DFT results

DFT-r2SCAN predicts that CuTh2PN2 (P63/mmc) has a density of 9.28 g/cm³ and a cohesive energy of 6.40 eV/atom.